[DFT (PBEsol)] In2Al8N8SbAs (P-4, #81): effective mass of electrons = 0.18 m_0
[HSE06 hybrid DFT] Au4CuGa, (010)-oriented film, ~11 Å slab cut parallel to the {001} planes of the tetragonal parent structure: density of electronic states g(E) within roughly 0.2 eV on either side of the Fermi level = 0.282 states/eV per atom